Calculated properties

Q: What does r2SCAN give for rhombohedral Ga₃VO₇ (space group R3m, rhombohedral)?
A: The hole mass (harmonic mean over directions) is 2.028 m_e.